Crystal, Space group, Case, Functional, Remark, Result
SbB3N4, C2/m, -, rev-vdW-DF2, -, formation energy from the elements -0.7 eV/atom
trigonal Sc₅BN₆, "P3m1, no. 156", -, PET-MAD-S 1.6 (machine-learned potential), without LO-TO splitting, maximum zone-center phonon frequency (no LO-TO splitting) 1205 cm-1
trigonal PbZn₃Te₄, "P3m1, no. 156", -, PBEsol, -, electron band mass 0.52 m0
orthorhombic Sr₄Fe₆MoO₁₆, "Fmm2, no. 42", -, PBE+U, -, magnetic moment 0.0 μ_B/atom
MoReS4, P-3m1, -, optB88-vdW, -, density of states within about 0.4 eV of the Fermi energy 0.460 states/eV per atom
NaCl-type ScBi, -, -, PBE, without LO-TO splitting, maximum zone-center phonon frequency (no LO-TO splitting) 183 cm-1
rhombohedral Cs₆OCl₄, "R3̄c, no. 167", -, PBE0@PBE, -, calculated bandgap 4.5 eV
tetragonal TaBiV₂O₁₀, "P4, no. 75", -, SevenNet-l3i5 (machine-learned potential), -, volume per atom 15 Å3/atom
rhombohedral Al₄HfZrC₅, "R3m, no. 160", +1.5% biaxial strain in the (0001) plane, PET-OMat-S (machine-learned potential), -, volume per atom 12 Å3/atom
orthorhombic CoNi₂CuAl₄, "Pmmm, no. 47", -, PBEsol, -, unit-cell parameter a 2.863 Å; unit cell dimension b 5.754 Å; cell parameter along the c axis 5.795 Å; ρ 6.049 g cm⁻³; mean distance to the closest neighbouring atom 2.477 Å
TiNbO4, Cmmm, -, PBE, -, formation energy from the elements -2.9 eV/atom
tetragonal AgBi₂, "I4/mmm, no. 139", -, r²SCAN+D3(BJ), -, density of states within about 0.2 eV of the Fermi energy 0.505 states/eV per atom; mean magnitude of the group velocity on the Fermi surface 9.597 10⁵ m/s